DFT results

Tl₂ZnGeTe₄ (I4̄2m)
functional: r2SCAN with spin-orbit coupling
E_inv (r2SCAN, negative for inverted bands): 1.05 eV

MgSb₂Te₄ (R3̄m)
functional: r2SCAN with spin-orbit coupling
E_inv (r2SCAN, negative for inverted bands): 0.35 eV

TlPt₂Se₃ (P3̄m1)
functional: r2SCAN with spin-orbit coupling
E_inv (r2SCAN, negative for inverted bands): 0.66 eV

HgGaSbTe (R3m)
functional: r2SCAN with spin-orbit coupling
E_inv (r2SCAN, negative for inverted bands): -0.09 eV